W-Cr compound WCr10 in C2/m | r2SCAN | near-Fermi-level density of states (DOS, window half-width ≈ 0.4 eV): 0.673 states/eV per atom